BaO₆SrZr₂ [P4/mmm] by PBEsol => V/N 14 Å³ per atom
Hf2Zn [I4/mmm] by LAK => computed band gap 0.0 eV
GaInSSe [Pm], 1 + 1 superlattice by r2SCAN => electron effective mass 0.33 mₑ
HfS₆Se₂Sn₂Zr [P3m1], 2 + 2 superlattice by PBE+D3(BJ) => V/N 23 Å³ per atom